DFT results

Task: estimate the GGA-PBEsol result for Cu substituting for Co at the coincidence interface of Si-terminated CoSi2(111) with N-terminated wurtzite AlN(000-1) (one solute atom per 1.10 nm², with AlN strained 0.7% and 0.7% to fit a 9:13 surface-cell match at 13.9° rotation) (remark: not checked against measurements; an idealized interface, with no sites tried inside the AlN).
Answer: lowest segregation energy, referenced to a substitutional site in bulk CoSi₂ (negative values favour segregation) -0.35 eV

Task: estimate the DD-r2SCAN result for antisite As on the B sublattice in zinc-blende boron monoarsenide (net magnetization 0 μB (q = +2), 1 μB (q = +1)) (remark: such values missed their lab check).
Answer: full width at half maximum of the emission band at 0 K for electron capture at charge +2 0.12 eV and emission FWHM at 0 K for hole capture in charge state +1 0.12 eV

Task: estimate the r2SCAN+rVV10 result for polar o-HfO₂ with 12.5% of the cations replaced by Ce (ε = -2% (biaxial), (111) film, Hf₂₈Ce₄O₆₄ SQS supercell, uniform P reversal, oxygen moving across the cation planes via a Pbcm structure).
Answer: volume per cation site (TS) 32.84 Å3 and theoretical bandgap (at the transition state) 2.33 eV

Task: estimate the transition-state theory on RPBE//r2SCAN+rVV10 result for the reaction SiH3Cl(g) → SiH3* + Cl* (dissociative adsorption) at two top atoms that face each other across a trough (bare Si and bare Si) on Si(110) surface with its remaining dangling bonds terminated by H (1.25 nm² surface cell) (remark: r2SCAN+rVV10 missed its lab check on barriers).
Answer: log10 r (r in s⁻¹ per free site), from the gas phase at 1 Torr and 400 °C -3.3, log10 r (r in s⁻¹ per free site), from the gas phase at 1 Torr and 600 °C -1.8, log10 r (r in s⁻¹ per free site), from the gas phase at 1 Torr and 800 °C -0.9 and log10 r (r in s⁻¹ per free site), from the gas phase at 1 Torr and 1000 °C -0.2

Q: What does r²SCAN give for an O atom (bonded to 1 In and 2 Ga; 2.99 Å from the defect) at an O vacancy (charge 0; the missing O was bonded to 3 In and 1 Ga; nearest metals Ga at 1.8 Å, In at 2.0 Å, In at 2.0 Å, In at 2.8 Å and In at 3.6 Å) in amorphous In-Ga oxide (In:Ga = 1:2) (remark: not checked against measurements; a learned potential made the glass; with the core hole its sign may differ)?
A: The initial-state O 1s core-level binding energy shift relative to the O average in the defect-free film is -0.07 eV and the initial-state O 1s core-level binding energy shift relative to the same atom in the defect-free structure is -0.17 eV.

Task: estimate the HSE06-D3(BJ) on r2SCAN+rVV10 geometries result for a vertical heterostructure of one ZrSe₂ monolayer on one polar α-In₂Se₃-type Ga₂Se₃ monolayer (1×1 ZrSe₂ on the tetrahedral side of a 1×1 polar layer strained to match, P toward ZrSe₂) (remark: not checked against measurements).
Answer: electrostatic potential difference (top vacuum minus bottom vacuum) 1.285 V

Task: estimate the r2SCAN+rVV10//rev-vdW-DF2 result for dissociation of adsorbed SiH₃CH₃ into adsorbed CH₃ and SiH₃ on the Si-terminated (112) surface of tetragonal WSi₂ carrying 8.0 Cl atoms per nm² (surface cell area 1.24 nm²) (remark: the same calculation in rev-vdW-DF2 missed its lab check on clean surfaces' barriers; the layer has a lower arrangement that the search missed; the surface itself rearranges; counts from the reactant's rearranged layer; the top may be too high, as its layer is in a higher form than the reactant's; may include a further rebuilding of the surface; only an estimate, as no saddle converged).
Answer: saddle-point energy with respect to the gaseous reactant 2.87 eV and transition-state energy relative to that on the clean surface, both referenced to the gas phase 2.00 eV

Task: estimate the GGA-PBEsol result for the band of the Si-H stretch of SiH bonded to four Mo (one mode per cell) at the reacting site after the step SiH3* → SiH2* + H* (earlier: SiH4 dissociates at its bond to H) on bare Mo(110) (1.1 nm² cell) (remark: such values missed their lab check in r2SCAN+rVV10; the product may have lower forms).
Answer: harm. freq. 2118 cm^-1

Task: estimate the DD-PBE0 on HSE06 geometries result for F on N's site next to P on N's site in wurtzite GaN (P63mc) (charge +1, spin 1/2, about C1 symmetry, nucleus: Ga with 3 N at 1.94 Å and 1 P at 2.25 Å, 3.6 Å from the atom with the most spin) (remark: this charge is never the stable one).
Answer: ⁶⁹Ga quadrupole coupling constant 5.19 MHz and integrated spin magnetization in the atom's Voronoi volume 0.009 electrons

Task: estimate the r2SCAN on HSE06 geometries result for Cl at the O position next to Ca at the Zr position in m-zirconium(IV) oxide (charge -2, spin 1/2, on the O site with 3 Zr at a mean 2.09 Å, about C1 symmetry, nucleus: O with 4 Zr at 2.12 to 2.37 Å, 2.13 Å from the atom with the most spin).
Answer: ¹⁷O quadrupole coupling constant 0.27 MHz and integrated spin magnetization in the atom's Voronoi volume 0.065 electrons

Q: What does r2SCAN+rVV10 on rev-vdW-DF2 geometries give for an ordered monolayer of the alcohol C4H10O (R-OH → RO* + ½ H2, R = butyl) on bare (111)-oriented rhodium surface (remark: not checked against measurements; a small difference, which magnifies errors)?
A: The reaction energy per additional molecule as coverage goes from 4.02 to 4.60 nm⁻² (negative if favourable) is 0.0 eV and the reaction energy per additional molecule as coverage goes from 4.60 to 5.36 nm⁻² (negative if favourable) is -0.3 eV.

Task: estimate the r2SCAN ΔSCF on HSE06 geometries result for a Si atom (bonded to 4 C at 1.85 to 1.96 Å; 3.0 Å from the defect's centre; 5.3 Å into the 4H-SiC from the other interface) at interstitial H (charge +1; 7.3 Å into the 4H-SiC from the interface) in a stack of SiO₂/4H-SiC(112̄0) structure after nitridation (remark: atoms' shifts narrowly missed their lab check; one small model of the interface; the frozen core made Si's shifts 12% too large in test molecules).
Answer: Si 2p BE shift vs. the same atom without the defect 1.04 eV

Q: What does HSE06 give for interstitial O near the interface of nitrided SiO2 on Si(110) (9.4 Å into the Si from interface 2, bonded to 2 Si at charge 0) (remark: one site in one model)?
A: The total spin moment in charge state 0 is 0.00 μ_B, the d_min of the O atom (bond to Si, q = 0) is 1.616 angstrom and the Q(O) from IAO analysis, charge state 0 is -0.92 e.

Q: What does DD-PBE0 on HSE06 geometries give for a vacancy on the P sublattice next to Si at the Ga position in zinc-blende gallium monophosphide (F4̄3m) (charge -1, spin 1/2, about C1 symmetry, nucleus: Ga with 3 P at 2.40 to 2.55 Å and 1 Ga at 2.69 Å, 3.45 Å from the atom with the most spin) (remark: a lower, rearranged state exists; the isotropic part lacks core polarization)?
A: The ⁶⁹Ga isotropic hyperfine coupling is 230 MHz and the anisotropic part (A∥ − a_iso)/2 of the ⁶⁹Ga hyperfine interaction is 6.08 MHz.

Q: What does r2SCAN with half a core hole give for an O atom (neighbours In at 2.11 Å (which has 5 O), In at 2.15 Å (6 O), In at 2.23 Å (4 O), In at 2.38 Å (6 O); 1.89 Å from the defect) at an O vacancy (charge 0; the missing O was bonded to 3 In; nearest metals In at 2.1 Å, In at 2.2 Å, In at 2.8 Å, In at 3.6 Å and In at 3.6 Å) in amorphous InGaZnO_x (In/Ga/Zn molar ratio 10/1/1) (broadened by 1 eV, energy scale aligned to the experimental peak of ZnO) (remark: such values missed their lab check; a learned potential made the glass; it may ionize in a larger cell; includes a lasting rearrangement of the glass)?
A: The rising-edge energy at 0.25 Mb in the O K-edge absorption spectrum is 530.58 eV, the center of gravity of the O K-edge absorption from 528 to 548 eV is 538.38 eV, the O K-edge XANES peak energy (peak 1 of 2) is 533.2 eV and the O K-edge NEXAFS peak energy (2nd peak out of 2) is 538.7 eV.

Task: estimate the r²SCAN result for indium impurity atoms dissolved in rhenium (P6₃/mmc) (remark: this method missed its lab check on differences between solutes).
Answer: Q_vac (equilibrium, from the most stable site) 4.72 eV

Task: estimate the r2SCAN+rVV10//rev-vdW-DF2 result for cyclo[CH2CH2CHCHCHCHCHCH] adsorbed on Al/Cu-terminated η2-CuAl(001) (axes b < c < a) (remark: the same calculation in rev-vdW-DF2 missed its lab check).
Answer: Ead (negative = bound) -2.80 eV and formation energy ΔEf with respect to gaseous CH₄ and H₂ 8.45 eV

Q: What does HSE06 give for a regular Ge-O bond near the interface of GeO2 on Ge(001) (1.4 Å into the amorphous GeO2 from interface 1, total charge 0, reaction: among the atoms of Ge-O + H2O, a step that breaks Ge-O and O-H and forms Ge-O and O-H) (remark: one path at one site in one model; a more direct path may be much lower; more than one step, with one saddle converged; not checked against measurements)?
A: The ETS − E(site⁰) − E(H₂O, gas) is 0.69 eV.

Q: What does r2SCAN+rVV10 give for a single Co adatom at a close-packed step of V(110) (remark: this method missed its lab check on barriers; the adatom is metastable, as it's lower once it enters or rearranges the surface; the program warned about an electronic state; functionals disagree on its spin)?
A: The migration barrier on the upper terrace, by hopping is 0.236 eV, the barrier for adatom descent by rolling over the step edge, from the upper-edge site is 1.299 eV and the exchange barrier for interlayer transport down the step, measured from the upper-edge site is 0.347 eV.

Task: estimate the HSE06 on r2SCAN geometries result for an O atom (bonded to 4 Zn; 1.84 Å from the defect) at interstitial H (charge +1; as a hydroxyl; nearest metals Zn at 2.4 Å, Zn at 2.4 Å, Zn at 2.5 Å, Zn at 2.5 Å and Zn at 2.7 Å) in amorphous ternary oxide containing gallium and zinc in a mole ratio of 1 to 5 (remark: such values missed their lab check; a learned potential made the glass).
Answer: ¹⁷O NMR quadrupolar coupling parameter C_Q 2.56 MHz

Q: What does r2SCAN on r2SCAN+rVV10 geometries give for an O atom (in C5HF6O2; bonded to C, and to 2 Y of the surface) of reacted hexafluoroacetylacetone (enol) (split into C5HF6O2 (on Y) and H (on O)) on bare bixbyite Y2O3(111) (coverage 0.52 per nm²) (remark: other products may be lower; less sure, as electrons probably drifted into a level that the hole pulls down)?
A: The QTAIM charge of O in the presence of the core hole, including the hole's charge is -0.75 e and the adsorbate's uptake of Bader electrons in response to core ionisation (overstates the charge transfer) is 0.27.

Q: What does LDA give for layered hexagonal (held flat) AlN with Ga on 16.7% of the cation sites and Y on 16.7% of the cation sites (stress-free, one quasi-random Al32Ga8Y8N48 cell) (remark: not checked against measurements)?
A: The cell length a is 3.392 angstrom and the c is 4.370 angstrom.

Task: estimate the PBEsol on HSE06 geometries result for Ge at the Si position next to Ga at the Si position in low quartz (silicon(IV) oxide) (defect charge 0, electron spin 1/2, point symmetry ~C1) (remark: HSE06, which gave the structure, may spread the hole too far).
Answer: total spin-up minus spin-down population of the Ga atoms -0.01 electrons, total spin-up minus spin-down population of the Ge atoms -0.01 electrons, total spin-up minus spin-down population of the O atoms 1.02 electrons and total spin-up minus spin-down population of the Si atoms 0.00 electrons

Task: estimate the harmonic transition-state theory on r2SCAN+rVV10//rev-vdW-DF2 result for the reaction CH3CH(CH3)NCCH2* → CH3C(CH3)NCCH2* + H* on Ni/Si-terminated NiSi(010) (axes b < a < c) (remark: the same calculation in rev-vdW-DF2 missed its lab check on barriers).
Answer: log10(kf/s⁻¹) at 200 °C 4.3, log10(kf/s⁻¹) at 300 °C 5.7, log10(kf/s⁻¹) at 400 °C 6.7, log10 of the reverse rate constant in s⁻¹ at 300 °C, per site at unit coverages 5.1 and log10 of the reactive sticking probability at 300 °C 0.0